crystal & system & theory & remark & result \\
\hline
amorphous 1:4:1 indium-gallium-zinc oxide & O atom (bonded to 3 Ga; 3.79 Å from the defect) (the highest in coupling of 3 such) at interstitial H (charge -1; as a hydroxyl; nearest metals Ga at 2.4 Å, In at 2.4 Å, Ga at 2.6 Å, Ga at 2.7 Å and Ga at 3.3 Å) & HSE06 on r2SCAN geometries & such values missed their lab check; a learned potential made the glass; metals trap two of the electrons, and in HSE06 such forms are almost never as stable as charge +1; includes a lasting rearrangement of the glass & nuclear quadrupole coupling constant C_Q of ¹⁷O 5.61 MHz \\
low-density amorphous structure of InGaZnO$_4$ at 5.24 grams per cubic centimetre & O atom (bonded to 1 In, 1 Ga and 2 Zn; 2.94 Å from the defect) at an O vacancy holding one H (charge -1; as H on metal; the missing O was bonded to 1 Ga and 2 Zn; nearest metals Zn at 1.6 Å, Ga at 1.7 Å, Zn at 2.1 Å, Zn at 2.8 Å and Zn at 3.7 Å) & r2SCAN meta-GGA & such values missed their lab check; a learned potential made the glass; it may ionize in a larger cell; metals trap two of the electrons, and in HSE06 such forms are almost never as stable as charge +1; the sign means little, as η is near 1 & nuclear quadrupole coupling constant C_Q of ¹⁷O 3.41 MHz; electric field gradient asymmetry parameter 0.90 \\
amorphous 1:1:4 indium-gallium-zinc oxide & O atom (bonded to 2 In and 1 Zn at 1.94 to 2.13 Å), quenched sample no. 4, free of defects & r2SCAN with semicore states & such values missed their lab check; a learned potential made the glass & nuclear quadrupole coupling constant C_Q of ¹⁷O 4.56 MHz \\
amorphous 5:1:6 indium-gallium-zinc oxide & O atom (bonded to 1 In and 3 Zn; 3.46 Å from the defect) at an O vacancy holding two H (charge 0; as two H on metals; the missing O was bonded to 2 In and 1 Ga; nearest metals Ga at 1.8 Å, In at 2.1 Å, Zn at 3.0 Å, In at 3.2 Å and Zn at 3.4 Å) & LAK on r2SCAN geometries & such values missed their lab check; a learned potential made the glass; includes a lasting rearrangement of the glass & nuclear quadrupole coupling constant C_Q of ¹⁷O 1.78 MHz \\
gallium zinc oxide (amorphous, 2 Ga per 1 Zn) & O atom (bonded to 1 Ga and 2 Zn at 1.81 to 1.94 Å), quenched sample no. 2, free of defects & LAK on r2SCAN geometries & such values missed their lab check; a learned potential made the glass & nuclear quadrupole coupling constant C_Q of ¹⁷O -3.75 MHz \\
indium zinc oxide (amorphous, 1 In per 3 Zn) & O atom (bonded to 2 In and 2 Zn; 2.81 Å from the defect) at interstitial H (charge -1; as a hydroxyl; nearest metals Zn at 2.3 Å, Zn at 2.4 Å, In at 2.7 Å, Zn at 2.7 Å and Zn at 2.8 Å) & HSE06 on r2SCAN geometries & such values missed their lab check; a learned potential made the glass; it may ionize in a larger cell; metals trap two of the electrons, and in HSE06 such forms are almost never as stable as charge +1 & nuclear quadrupole coupling constant C_Q of ¹⁷O 2.04 MHz \\
amorphous 5:1:3 indium-gallium-zinc oxide & O atom (bonded to 2 In, 1 Ga and 1 Zn; 3.10 Å from the defect) at an O vacancy holding one H (charge -1; as H on metal; the missing O was bonded to 1 Ga and 2 Zn; nearest metals In at 1.6 Å, In at 1.8 Å, Zn at 1.9 Å, Zn at 3.5 Å and In at 3.6 Å) & r2SCAN meta-GGA & such values missed their lab check; a learned potential made the glass; it may ionize in a larger cell; metals trap two of the electrons, and in HSE06 such forms are almost never as stable as charge +1 & nuclear quadrupole coupling constant C_Q of ¹⁷O 1.95 MHz; electric field gradient asymmetry parameter 0.50 \\
amorphous 3:1:2 indium-gallium-zinc oxide & O atom (bonded to 3 In and 1 Zn; 3.80 Å from the defect) at interstitial H (charge +1; as a hydroxyl; nearest metals In at 2.4 Å, In at 2.6 Å, In at 2.8 Å, In at 2.9 Å and In at 3.4 Å) & HSE06 on r2SCAN geometries & such values missed their lab check; a learned potential made the glass & nuclear quadrupole coupling constant C_Q of ¹⁷O 4.36 MHz \\
amorphous 3:2:1 indium-gallium-zinc oxide & O atom (bonded to 4 In; 3.25 Å from the defect) at an O vacancy holding one H (charge +1; as H on metal; the missing O was bonded to 2 In, 1 Ga and 1 Zn; nearest metals Ga at 1.9 Å, Zn at 2.5 Å, In at 2.7 Å, In at 3.1 Å and In at 3.6 Å) & HSE06 on r2SCAN geometries & such values missed their lab check; a learned potential made the glass & nuclear quadrupole coupling constant C_Q of ¹⁷O 2.47 MHz \\
amorphous In-Ga oxide (In:Ga = 3:1) & O atom (bonded to 2 In and 1 Ga at 1.93 to 2.18 Å), defect-free, quenched sample 4 & LAK on r2SCAN geometries & such values missed their lab check; a learned potential made the glass & nuclear quadrupole coupling constant C_Q of ¹⁷O 3.41 MHz \\
amorphous 4:1:1 indium-gallium-zinc oxide & O atom (bonded to 4 In at 2.14 to 2.47 Å), quenched sample no. 1, free of defects & r2SCAN with semicore states & such values missed their lab check; a learned potential made the glass & nuclear quadrupole coupling constant C_Q of ¹⁷O 2.30 MHz \\
gallium zinc oxide (amorphous, 1 Ga per 5 Zn) & O atom (bonded to 1 Ga and 2 Zn at 1.78 to 1.95 Å), quenched sample no. 1, free of defects & r2SCAN with semicore states & such values missed their lab check; a learned potential made the glass & nuclear quadrupole coupling constant C_Q of ¹⁷O 4.31 MHz \\
amorphous 1:3:6 indium-gallium-zinc oxide & O atom (neighbours Ga at 1.82 Å (which has 4 O), Ga at 1.83 Å (4 O), Zn at 2.17 Å (5 O); 2.45 Å from the defect) at interstitial H (charge -1; as H on metal; nearest metals Ga at 1.6 Å, Zn at 1.9 Å, Zn at 2.6 Å, Ga at 2.7 Å and Ga at 3.1 Å) & LAK on r2SCAN geometries & such values missed their lab check; a learned potential made the glass; usually not the lowest form at this charge & nuclear quadrupole coupling constant C_Q of ¹⁷O 5.21 MHz; electric field gradient asymmetry parameter 0.84 \\
amorphous 1:2:1 indium-gallium-zinc oxide & O atom (bonded to 1 In, 1 Ga and 1 Zn; 2.84 Å from the defect) at an O vacancy (charge +2; the missing O was bonded to 3 Ga; nearest metals Ga at 2.5 Å, Ga at 2.6 Å, Ga at 2.8 Å, Zn at 3.5 Å and Ga at 3.6 Å) & HSE06 on r2SCAN geometries & such values missed their lab check; a learned potential made the glass; includes a lasting rearrangement of the glass & nuclear quadrupole coupling constant C_Q of ¹⁷O -4.68 MHz \\
indium gallium oxide (amorphous, 1 In per 1 Ga) & O atom (of a hydroxyl; neighbours Ga at 1.89 Å (which has 3 O), In at 2.16 Å (7 O); H at 0.980 Å; 0.98 Å from the defect) at an O vacancy holding two H (charge +2; as one H on metal and a hydroxyl; the missing O was bonded to 1 In and 2 Ga; nearest metals Ga at 1.6 Å, In at 2.1 Å, Ga at 2.7 Å, Ga at 3.0 Å and In at 3.2 Å) & LAK on r2SCAN geometries & such values missed their lab check; a learned potential made the glass; the sign means little, as η is near 1 & nuclear quadrupole coupling constant C_Q of ¹⁷O -5.52 MHz; electric field gradient asymmetry parameter 0.98 \\
amorphous 1:3:2 indium-gallium-zinc oxide & O atom (bonded to 1 In, 2 Ga and 1 Zn; 2.74 Å from the defect) at interstitial H (charge -1; as a hydroxyl; nearest metals Zn at 2.4 Å, Zn at 2.5 Å, Ga at 2.5 Å, Zn at 2.8 Å and In at 3.1 Å) & LAK on r2SCAN geometries & such values missed their lab check; a learned potential made the glass; metals trap two of the electrons, and in HSE06 such forms are almost never as stable as charge +1; includes a lasting rearrangement of the glass & nuclear quadrupole coupling constant C_Q of ¹⁷O -2.71 MHz \\
amorphous 2:1:1 indium-gallium-zinc oxide & O atom (bonded to 2 In and 2 Zn at 1.95 to 2.21 Å), quenched sample no. 5, free of defects & r2SCAN with semicore states & such values missed their lab check; a learned potential made the glass & nuclear quadrupole coupling constant C_Q of ¹⁷O 0.94 MHz \\
amorphous 2:1:2 indium-gallium-zinc oxide & O atom (bonded to 1 In, 1 Ga and 2 Zn; 2.83 Å from the defect) at an O vacancy (charge +2; the missing O was bonded to 2 In, 1 Ga and 1 Zn; nearest metals Ga at 2.1 Å, Zn at 2.4 Å, In at 2.4 Å, In at 2.6 Å and Ga at 3.2 Å) & HSE06 on r2SCAN geometries & such values missed their lab check; a learned potential made the glass & nuclear quadrupole coupling constant C_Q of ¹⁷O 3.89 MHz \\
amorphous 2:1:3 indium-gallium-zinc oxide & O atom (neighbours Ga at 1.88 Å (which has 4 O), Zn at 1.98 Å (4 O), Zn at 2.12 Å (3 O), In at 2.29 Å (6 O); 2.55 Å from the defect) at an O vacancy holding two H (charge 0; as two H on metals; the missing O was bonded to 1 In, 1 Ga and 2 Zn; nearest metals Ga at 1.9 Å, Zn at 2.1 Å, Zn at 2.1 Å, In at 2.4 Å and Zn at 3.3 Å) & LAK on r2SCAN geometries & such values missed their lab check; a learned potential made the glass & nuclear quadrupole coupling constant C_Q of ¹⁷O 3.36 MHz; electric field gradient asymmetry parameter 0.86 \\
amorphous 2:2:1 indium-gallium-zinc oxide & O atom (bonded to 1 In, 1 Ga and 1 Zn; 2.09 Å from the defect) at interstitial H (charge -1; as a hydroxyl; nearest metals Ga at 2.7 Å, Zn at 2.7 Å, In at 2.9 Å, In at 2.9 Å and In at 3.1 Å) & r2SCAN meta-GGA & such values missed their lab check; a learned potential made the glass; metals trap two of the electrons, and in HSE06 such forms are almost never as stable as charge +1 & nuclear quadrupole coupling constant C_Q of ¹⁷O 4.83 MHz; electric field gradient asymmetry parameter 0.29 \\
glassy In$_2$O$_3$ & O atom (bonded to 4 In at 2.13 to 2.35 Å) (the lower in coupling of 2 such), quenched sample no. 1, free of defects & LAK on r2SCAN geometries & such values missed their lab check; a learned potential made the glass & nuclear quadrupole coupling constant C_Q of ¹⁷O -2.04 MHz \\
amorphous 4:2:3 indium-gallium-zinc oxide & O atom (bonded to 2 In and 1 Zn; 3.14 Å from the defect) at an O vacancy holding one H (charge -1; as H on metal; the missing O was bonded to 1 In, 1 Ga and 1 Zn; nearest metals Ga at 1.4 Å, In at 1.8 Å, Zn at 2.2 Å, In at 3.2 Å and Zn at 3.3 Å) & HSE06 on r2SCAN geometries & such values missed their lab check; a learned potential made the glass; it may ionize in a larger cell; metals trap two of the electrons, and in HSE06 such forms are almost never as stable as charge +1 & nuclear quadrupole coupling constant C_Q of ¹⁷O 5.05 MHz \\
gallium zinc oxide (amorphous, 1 Ga per 2 Zn) & O atom (bonded to 2 Ga and 1 Zn; 2.42 Å from the defect) at an O vacancy holding two H (charge 0; as two H on metals; the missing O was bonded to 1 Ga and 3 Zn; nearest metals Zn at 1.6 Å, Ga at 1.9 Å, Zn at 1.9 Å, Zn at 3.0 Å and Zn at 3.2 Å) & LAK on r2SCAN geometries & such values missed their lab check; a learned potential made the glass & nuclear quadrupole coupling constant C_Q of ¹⁷O -4.31 MHz \\
indium zinc oxide (amorphous, 1 In per 5 Zn) & O atom (bonded to 2 In and 2 Zn; 3.42 Å from the defect) at an O vacancy holding one H (charge -1; as H on metal; the missing O was bonded to 4 Zn; nearest metals Zn at 1.8 Å, Zn at 1.9 Å, Zn at 2.1 Å, Zn at 2.7 Å and Zn at 3.1 Å) & r2SCAN meta-GGA & such values missed their lab check; a learned potential made the glass; it may ionize in a larger cell; metals trap two of the electrons, and in HSE06 such forms are almost never as stable as charge +1 & nuclear quadrupole coupling constant C_Q of ¹⁷O -2.45 MHz; electric field gradient asymmetry parameter 0.78 \\